formula & space group & expt. & functional & bulk elastic modulus [GPa] \\
\hline
HfGe4SiN8 & C2/m & - & PET-OMat-S (machine-learned potential) & 202 \\
cubic Sr6N2BiP & Fm-3m & - & PET-OMAD-S (machine-learned potential) & 43 \\
tetragonal InAl2NAs2 & I-4m2 & - & PET-OMat-S (machine-learned potential) & 80 \\
hexagonal diamond Sn & P63/mmc & Sn (I41/amd): bulk modulus = 53 GPa & vdW-DF-cx & 41 \\